| formula | case | functional | remark | lower limit of log10 of the uptake rate on W(110) over that on SiO2 (150 °C) | lower limit of log10 of the uptake rate on W(110) over that on SiO2 (250 °C) | lower limit of log10 of the uptake rate on W(110) over that on SiO2 (350 °C) | upper limit of log10 of the uptake rate on W(110) over that on SiO2 (150 °C) | upper limit of log10 of the uptake rate on W(110) over that on SiO2 (250 °C) | upper limit of log10 of the uptake rate on W(110) over that on SiO2 (350 °C) |
|---|---|---|---|---|---|---|---|---|---|
| bare W(110) surface relative to amorphous SiO2 with 4.1 OH nm⁻² | initial uptake of HfCl4 after the inhibitor iodoethane (100 Pa; a full layer wherever it stays), precursor at 10 Pa | transition-state theory on rev-vdW-DF2//r2SCAN+rVV10 (no better than guessing on published processes) | this method missed its lab check on sticking probabilities; first steps on ideal surfaces, not a film's selectivity; one patch of a glass that a learned potential made; the limits are for a further step that takes 1 s or no time; the slab has a lower form; this approach missed its lab check on selectivity; uptake on W(110) is rough | -17.9 | -17.5 | -16.9 | -4.9 | -4.5 | -3.8 |